Computed values

We ran DD-PBE0 on HSE06 geometries on the carbon–phosphorus complex (C_Si–P_Si) in 4H-silicon carbide [P63mc, No. 186] (4H polytype, charge 0, spin 1/2, on the quasi-cubic site of Si and the quasi-cubic site of Si, about C1 symmetry, nucleus: Si with 4 C at 1.88 to 1.90 Å, 2.67 Å from the atom with the most spin) (remark: this charge is never the stable one; the isotropic part lacks core polarization) and found that its isotropic ²⁹Si hyperfine coupling a is -48.6 MHz and its axial ²⁹Si hyperfine coupling b (A∥ = a + 2b) is -2.99 MHz. When the gold–selenium complex (Au_Si–Se_Si) in silicon (charge +1, spin 1, about C3v symmetry, nucleus: Si with 4 Si at 2.35 to 2.36 Å, 5.92 Å from the atom with the most spin, mean of 6 alike) is calculated with DD-PBE0 on HSE06 geometries (remark: the ground state is unsure; the isotropic part lacks core polarization), the isotropic ²⁹Si hyperfine coupling a is -10.4 MHz and the axial ²⁹Si hyperfine coupling b (A∥ = a + 2b) is -2.32 MHz. When P on Ge's site next to P on Si's site in zinc-blende SiGe [F-43m] (an ordered alloy, charge +1, spin 1/2, about C3v symmetry, nucleus: Si with 1 P at 2.30 Å and 3 Ge at 2.40 to 2.42 Å, 4.03 Å from the atom with the most spin, mean of 3 alike) is calculated with r²SCAN on HSE06 geometries (remark: the isotropic part lacks core polarization), the isotropic ²⁹Si hyperfine coupling a is 7.35 MHz and the axial ²⁹Si hyperfine coupling b (A∥ = a + 2b) is -0.54 MHz. We ran DD-PBE0 on HSE06 geometries on the aluminum–silicon complex (Al_Si–Si_Hf) in zircon-type hafnium orthosilicate (charge 0, spin 1/2, about C1 symmetry, nucleus: Si with 6 O at 1.78 to 1.93 Å and 1 Si at 2.62 Å, part of the defect, 1.78 Å from the atom with the most spin) (remark: a lower, rearranged state exists; the isotropic part lacks core polarization) and found that its isotropic ²⁹Si hyperfine coupling a is 20.7 MHz and its axial ²⁹Si hyperfine coupling b (A∥ = a + 2b) is -0.40 MHz. We ran r²SCAN on HSE06 geometries on the carbon–potassium complex (C_Si–K_i) in alpha-quartz silicon dioxide [P3221, No. 154] (charge 0, spin 1/2, about C1 symmetry, nucleus: Si with 4 O at 1.59 to 1.64 Å, 2.74 Å from the atom with the most spin) (remark: the isotropic part lacks core polarization) and found that its isotropic ²⁹Si hyperfine coupling a is -10.6 MHz and its axial ²⁹Si hyperfine coupling b (A∥ = a + 2b) is -1.67 MHz. We ran DD-PBE0 on HSE06 geometries on the aluminum–boron complex (Al_Si–B_Si) in sinoite (disilicon dinitride oxide) (charge +1, spin 3/2, about C1 symmetry, nucleus: Si with 1 O at 1.61 Å and 3 N at 1.69 to 1.78 Å, 1.78 Å from the atom with the most spin) (remark: the isotropic part lacks core polarization) and found that its isotropic ²⁹Si hyperfine coupling a is 10.2 MHz and its axial ²⁹Si hyperfine coupling b (A∥ = a + 2b) is -0.13 MHz. When the fluorine–silicon complex (F_O–Si_Hf) in hafnium dioxide [Pca21, No. 29] (charge 0, spin 1/2, on the O site with 3 Hf at a mean 2.10 Å, about C1 symmetry, nucleus: Si with 3 O at 1.69 to 1.72 Å, part of the defect and with the most spin) is calculated with DD-PBE0 on HSE06 geometries (remark: this charge is never the stable one; the electron may be partly the host's own; the isotropic part lacks core polarization), the isotropic ²⁹Si hyperfine coupling a is -1695 MHz and the axial ²⁹Si hyperfine coupling b (A∥ = a + 2b) is -57.3 MHz. When the germanium–phosphorus complex (Ge_Si–P_Si) in β-silicon nitride (charge 0, spin 1/2, about C1 symmetry, nucleus: Si with 4 N at 1.72 to 1.74 Å, 5.93 Å from the atom with the most spin) is calculated with HSE06 hybrid DFT (remark: this charge is never the stable one; the isotropic part lacks core polarization), the isotropic ²⁹Si hyperfine coupling a is -25.6 MHz and the axial ²⁹Si hyperfine coupling b (A∥ = a + 2b) is -1.39 MHz. We ran HSE06 hybrid DFT on the fluorine–lanthanum complex (F_O–La_Zr) in zircon-type ZrSiO4 (charge +1, spin 1/2, about C1 symmetry, nucleus: Si with 4 O at 1.61 to 1.66 Å, 2.87 Å from the atom with the most spin) (remark: the defect's images may have set the spin's place; the isotropic part lacks core polarization) and found that its isotropic ²⁹Si hyperfine coupling a is 13.1 MHz and its axial ²⁹Si hyperfine coupling b (A∥ = a + 2b) is -0.56 MHz.